DFT results

According to r2SCAN+rVV10, V_Se^0 (site 1 of 3) in orthorhombic CaSn4Se5 (space group Immm, #71) (30-atom simulation cell, with respect to the elemental phases) has a defect formation energy of 3.09 eV.